First-principles data

According to DFT-r2SCAN, the Pt2ZnSi2(110) surface in C2/m, no. 12 (d_slab = 4.1 Å) has a density of electronic states g(E) within roughly 0.2 eV on either side of the Fermi level of 0.465 states/eV per atom.